Calculated properties

diamond cubic Si (space group Fd-3m), Al on Si's site next to Se on Si's site, in its lowest form at each charge by HSE06 hybrid DFT => thermodynamic transition level ε(+1/0) relative to the valence band maximum at a hydrostatic volumetric strain of -1.5% 0.904 eV, thermodynamic transition level ε(+1/0) relative to the valence band maximum at a hydrostatic volumetric strain of +1.5% 0.918 eV, (+1/0) transition level above the valence band maximum under -2% biaxial (001) in-plane strain, for the lowest-energy orientation 0.775 eV, (+1/0) transition level above the valence band maximum under +2% biaxial (001) in-plane strain, for the lowest-energy orientation 0.720 eV, (+1/0) charge transition level above the VBM at -1% strain under uniaxial stress along [110], most favorable defect orientation 0.820 eV, (+1/0) charge transition level above the VBM at +1% strain under uniaxial stress along [110], most favorable defect orientation 0.851 eV
adsorbate-free β-phase Ga2O3(010), ordered monolayer of the thiol C18H38S (R-SH → RS* + H*, R = octadecyl, H* on a surface anion), 2.91 × 10¹⁴ molecules/cm², 2 per cell by BEEF-vdW on rev-vdW-DF2 geometries (remark: this kind of calculation missed its lab check; such changes were mostly too negative) => work function change upon coating (vacuum level shift, no band bending) -1.02 eV
bare Au(111), ordered monolayer of the carboxylic acid C7H6O2 (R-COOH → RCOO* + ½ H2, R = phenyl), 4.58 molecules per nm², 2 per cell by rev-vdW-DF2 (remark: this kind of calculation missed its lab check; such changes were mostly too negative; without the herringbone reconstruction) => Φ_coated − Φ_uncoated -1.09 eV
Nb (space group Im-3m), Os migration by the vacancy mechanism, on Nb's site, paired with a vacancy of Nb by RPBE on r²SCAN geometries (remark: the same calculation in r2SCAN missed its lab check on differences between solutes) => intrinsic diffusion activation energy (equilibrium vacancies) 4.31 eV, activation energy of diffusion at a fixed vacancy concentration 1.70 eV
bare monoclinic-phase HfO2 (001) substrate, surface Hf atom (bonded to 6 O; 0.8 Å below the adsorbate-free surface's top heavy atom) beside intact adsorbed B2H6, surface coverage 0.95 nm⁻² by PBEsol ΔSCF on r²SCAN+rVV10 geometries (remark: its lab check passed, but had no case like this; the surface is metastable, as it has a lower form; at best metastable, as a reacted form is lower; a bond of the surface opens; less sure for a transition metal in a compound) => ΔEB(Hf 4f7/2) relative to the substrate line -0.14 eV
HfZrO4 (space group Pc), Si on Hf's site next to a vacancy of Hf, polar orthorhombic phase, Hf and Zr in alternate (001) planes, charge -4, C1 symmetry, local vibrational mode: the 2nd highest of 3, mainly a stretch of O-Si by HSE06 at r²SCAN's lattice (remark: its lab check passed, but had no case like this) => harmonic vibrational wavenumber 882 cm-1
Al (space group Fm-3m), interstitial B at the coherent twin boundary on (111) by PBEsol on rescaled r²SCAN geometries (VASP) (remark: not checked against measurements) => defect–fault interaction energy at the energetically preferred fault site, negative if attractive -0.235 eV
InP (space group F-43m), Ge on In's site at the perfect screw dislocation, Burgers vector 1/2⟨110⟩, line along ⟨110⟩, core structure: glide set, reconstructed with a double period, one defect per 16.7 Å of line by HSE06 on r²SCAN geometries (remark: not checked against measurements) => stable q (core site, EF − EV = Eg/2) 1 e, most stable charge state in the bulk with the Fermi level at mid-gap 1 e, Fermi level above the bulk VBM at which the defect at the core changes between charge states +1 and -1 1.13 eV
AlN(10-10) with 1 ML of NH2 on Al and 1 ML of H on N (1 ML = one per top-layer atom of that element), Al atom (bonded to 3 C, and to N of the surface) of intact adsorbed AlMe3, surface coverage 1.08 nm⁻² by r²SCAN on r²SCAN+rVV10 geometries => atoms-in-molecules (AIM) charge on Al in the ground state 2.31 e, Bader charge on Al in the core-hole state, including the charge of the hole 2.38 e, ΔN_Bader of the adsorbate (core-hole state minus ground state, overestimates charge transfer) 0.20
a-In–Ga–Zn–O with cation ratio In:Ga:Zn = 1:4:1, Zn atom (bonded to 5 O; 2.18 Å from the defect) at an O vacancy holding two H (charge +2; as one H on metal and a hydroxyl; the missing O was bonded to 1 In, 1 Ga and 1 Zn; nearest metals Ga at 2.0 Å, In at 2.2 Å, Zn at 2.2 Å, Ga at 3.2 Å and Ga at 3.8 Å) by r2SCAN meta-GGA (remark: such values missed their lab check; a learned potential made the glass) => ⁶⁷Zn NMR quadrupolar coupling parameter C_Q 19.7 MHz, EFG asymmetry parameter η 0.74
bare α-quartz SiO2(0001), closed by siloxane bridges, Cl atom (bonded to Si of the surface) of the adsorbed product of the step HfCl4 → HfCl3* + Cl*, coverage 0.70 per nm² by PBEsol ΔSCF on r²SCAN+rVV10 geometries (remark: not checked against measurements; the product may have lower forms) => Cl 2p3/2 core-level shift (CLS) from the line of Cl bound to Hf in gas-phase HfCl4 -0.54 eV
amorphous SiC:H with a hydrogen content of 42 at.% (simulation cell Si40C44H60), reaction Si-C + HBr → Si-Br + H-C of one molecule with one Si-C bond, silicon–carbon bond of 1.92 Å taken as representative, attacked silicon with 4 C neighbours, leaving carbon bonded to 2 H and 2 Si at 103°, 109° and 120° to the bond, in the product by r²SCAN+rVV10 (remark: the glass is a bond-switching model) => net Bader charge of the silicon atom under attack 2.59 e, QTAIM charge of the leaving C atom -0.66 e, net Bader charge on the reacting molecule's Br -0.64 e, partial charge (Bader) on the transferred H 0.00 e
alpha-GaN, point defect Si_N, charge-neutral paramagnetic centers with 1 unpaired electron, N_def = 1×10^20 cm^-3 by r²SCAN + T-matrix and Boltzmann transport (remark: this method missed its lab check; leaves out scattering by the defect's spin or reorientation; the change in the bonds probably reaches beyond the atoms calculated) => 300 K lattice thermal conductivity k⊥c 74.4 W/(m·K), c-axis lattice thermal conductivity κL at room temperature 84.7 W/(m·K)
[CdBr(H2O)5]+ (solvent: water), octahedral, S = 0 by ωB97M-V/SMD//B3LYP-D4 with 12 explicit outer waters => total intrinsic atomic orbital (IAO) charge on the outer waters 0.31 e
cassiterite (SnO2), point defect V_Sn, M_tot = 1 μ_B at q = -1, M_tot = 2 μ_B at q = -2, metastable state at q = -1 by DD-r²SCAN (remark: may be a broken-symmetry spin state; one charge is never the lowest (negative U); such values missed their lab check) => Franck–Condon relaxation energy in charge state -1 after a vertical transition from charge state -2 1.15 eV, SHR in charge state -1, from the geometry of charge state -2 32, effective mode energy in charge state -1, one-dimensional -1/-2 configuration coordinate 30 meV, Franck–Condon relaxation energy in charge state -2 after a vertical transition from charge state -1 1.34 eV, SHR in charge state -2, from the geometry of charge state -1 33, effective mode energy in charge state -2, one-dimensional -1/-2 configuration coordinate 36 meV
bilayer of GaSe-type GaInS2 (S-Ga-In-S from the bottom) on PtSe2 in AbC BaaB stacking, stacking listed bottom to top, anions in uppercase, layers strained to a common in-plane lattice constant by rev-vdW-DF2 (remark: not checked against measurements; sensitive to the choice of valence shells) => energy relative to AbC AccA stacking -2.10 meV per unit cell, d_int (distance between the layers' facing atomic planes) 3.003 Å
clean β-Si3N4(0001) slab, N atom (bonded to 2 C and Hf, and to Si of the surface; one of 2 alike) of intact adsorbed HfCp(NMe2)3, surface coverage 0.67 nm⁻² by r²SCAN ΔSCF on r²SCAN+rVV10 geometries (remark: not checked against measurements; the surface is metastable, as it has a lower form; partly dissociated, with a bond stretched by over 18%; at best metastable, as a reacted form is lower) => nitrogen 1s core-electron binding-energy shift relative to N bonded to 2 C and Hf in gaseous HfCp(NMe2)3, averaged over 3 such atoms 1.89 eV, initial-state N 1s chemical shift relative to N bonded to 2 C and Hf in gaseous HfCp(NMe2)3, averaged over 3 such sites 2.84 eV, final-state (screening) part of the N 1s shift relative to N bonded to 2 C and Hf in gaseous HfCp(NMe2)3, a mean over 3 such atoms -0.95 eV
bare GaP (110) surface, reaction Ga(C2H5)3(g) → Ga(C2H5)2* + C2H5* (dissociative adsorption; Ga(C2H5)2 goes to the P atom and C2H5 to the Ga atom) at two bonded surface atoms (bare Ga and bare P), periodic cell with a 1.25 nm² cross section by r²SCAN+rVV10 => surface-normal dipole change per cell (outward positive), from the surface before the step to the adsorbed products 0.46 e Å
B4 ZnO, nearest-neighbor Mg_Zn–Si_Zn pair, charge +2, Cs symmetry, local vibrational mode: the 2nd highest of 9 found about its light atoms by r2SCAN meta-GGA (remark: its lab check passed, but had no case like this; further local modes may be missing) => harmonic vibrational wavenumber 833 cm-1, harmonic wavenumber for ²⁸Si → ³⁰Si isotopic substitution at the Si atom of the defect 821 cm-1
O DB with two Hf back bonds near the amorphous HfO2/monolayer MoS2 interface, 1.2 Å deep in a-HfO2, measured from interface 2 by TASK (remark: one site in one model; shallow levels aren't counted; the defect moves or rebonds away from this site) => equilibrium charge state at EF = E_VBM of monolayer MoS2 1 e, lowest-energy charge state when the Fermi level is at the conduction band edge of the MoS2 monolayer -1 e
gaseous Ru(dmae)2, name: bis(2-dimethylaminoethoxo)ruthenium by binary-encounter-Bethe (BEB) theory on G0W0 levels//ωB97X-D3(BJ) (remark: not checked against measurements; a ground state's spin is unsure) => total electron-impact ionization cross section at 8 eV 0.735 Å², total electron-impact ionization cross section at 10 eV 2.29 Å², total electron-impact ionization cross section at 12 eV 4.44 Å², total electron-impact ionization cross section at 15 eV 8.63 Å², total electron-impact ionization cross section at 20 eV 17.1 Å², total electron-impact ionization cross section at 30 eV 29.3 Å²
OsAl (space group Pm-3m), Br bound to the Al vacancy, Br coordinated by 8 Os and 6 Al by r2SCAN meta-GGA => nearest Br–Os separation 2.60 Å, nearest Br–Al separation 3.07 Å, off-centre distance of bromine from the closest ideal aluminum site (vacated) 0.00 Å
reaction Ni(CO)4* → Ni(CO)3* + CO* on Ni/Si-terminated NiSi(111) precovered with 4.3 I per nm², simulation cell of 1.16 nm² in the surface plane by rev-vdW-DF2 (remark: this method missed its lab check on clean surfaces' barriers; it binds differently on the clean surface; the clean surface's value is doubtful) => ΔETS relative to the clean surface (gas-phase reference for both) 1.06 eV
gas-phase conversion of WCl5 to W(CH3CH2O)Cl4 via protonolysis by CH3CH2OH with release of HCl by transition-state theory with Eckart tunneling on r²SCAN-D4//ωB97X-D3(BJ) (remark: the same calculation in ωB97M-V missed its lab check on rates; overstated, as the saddle lies below the reactants; strong spin-orbit coupling is left out) => log₁₀[k∞(100 °C)/(cm³ molec⁻¹ s⁻¹)] -11.4, log₁₀[k∞(200 °C)/(cm³ molec⁻¹ s⁻¹)] -12.1, log₁₀[k∞(300 °C)/(cm³ molec⁻¹ s⁻¹)] -12.4, log₁₀[k∞(400 °C)/(cm³ molec⁻¹ s⁻¹)] -12.7
amorphous In-Ga-O with In:Ga = 1:5, Ga atom (with a share of the trapped electrons; neighbours O at 1.90, 1.90 and 1.94 Å; nearest metal Ga at 2.66 Å; 1.47 Å from the defect) at an O vacancy (charge 0; the missing O was bonded to 1 In and 2 Ga; nearest metals Ga at 1.5 Å, Ga at 1.7 Å, In at 2.2 Å, Ga at 3.5 Å and Ga at 3.6 Å) by HSE06 on r²SCAN geometries (remark: such values missed their lab check; a learned potential made the glass) => C_Q(⁷¹Ga) -20.6 MHz, EFG asymmetry parameter η 0.58
near-interface C_Si centre for SiO2 on the polar faces of 4H-SiC, interface model 3, amorphous SiO2 on 4H-SiC(0001) (Si face), interface no. 1, 4.7 Å from the interface into the SiO2, site with 4 O nearest neighbours by r2SCAN meta-GGA (remark: one site in one model; shallow levels aren't counted) => stable charge state q for all Fermi levels in the 4H-SiC gap 0.00 e
GeS2 glass, one CO2 molecule, saddle point at a single cell's diffusion bottleneck, whose center is 2.67 Å from the closest atom of the guest-free glass, closest contact d(C–S) = 2.88 Å by r²SCAN+rVV10 (remark: a learned potential made the glass) => net Bader charge on the molecule -0.07 e, longest intramolecular bond length 1.170 Å, maximum displacement magnitude among the glass matrix atoms 0.81 Å, strain energy of the glass network 0.34 eV
amorphous In-Zn oxide (In:Zn = 2:1), Zn atom (bonded to 4 O; 3.43 Å from the defect) at interstitial H (charge -1; as H on metal; nearest metals Zn at 1.7 Å, In at 1.9 Å, Zn at 2.8 Å, Zn at 3.0 Å and Zn at 3.4 Å) by r2SCAN meta-GGA (remark: such values missed their lab check; a learned potential made the glass; usually not the lowest form at this charge; includes a lasting rearrangement of the glass) => ⁶⁷Zn NMR quadrupolar coupling parameter C_Q 14.0 MHz, EFG asymmetry parameter η 0.75
ZnTe (space group F-43m), P on Te's site next to a vacancy of Zn, in its lowest form at each charge by HSE06 hybrid DFT (remark: the pair may not be bound; not checked against measurements) => (3-/2-) defect level above the top of the valence band 1.69 eV, pressure coefficient of ε(-2/-3) − EV -29 meV/GPa, pressure coefficient of the depth of the (-2/-3) charge transition level below the conduction band edge 138 meV/GPa
amorphous InGaZnO4 with a surface OH density of 6.9 nm⁻², C atom (in C4H12N2Sn; bonded to 3 H and N; one of 4 alike) of the adsorbed product of the step O-H* + O-Sn(NMe2)3* → (O)2Sn(NMe2)2* + HNMe2 (earlier: Sn(NMe2)4 binds at O-H and loses NMe2 as HNMe2), surface coverage 0.86 nm⁻² by PBEsol ΔSCF on r²SCAN+rVV10 geometries (remark: its lab check passed, but had no case like this; one small patch, and a learned potential made the glass; the surface is metastable, as it has a lower form; the product may have lower forms) => C 1s BE (vs. E_vac of the adsorbate-free surface, one-point calibration to experiment) 289.89 eV
α-Al2O3, point defect Pt_i, M_tot = 0 μ_B at q = 0, M_tot = 1 μ_B at q = -1, metastable state at q = 0 by HISS (remark: one charge is never the lowest (negative U); this method missed its lab check) => (1-/0) defect level above the top of the valence band 7.36 eV, (1-/0) defect level below the bottom of the conduction band 2.09 eV
amorphous In2O3, In atom (bonded to 6 O; 3.95 Å from the defect) at an O vacancy (charge +2; the missing O was bonded to 3 In; nearest metals In at 2.2 Å, In at 2.3 Å, In at 2.4 Å, In at 3.1 Å and In at 3.2 Å) by r2SCAN meta-GGA (remark: such values missed their lab check, which had only other elements; a learned potential made the glass) => indium-115 quadrupolar coupling C_Q -200 MHz, EFG asymmetry parameter η 0.09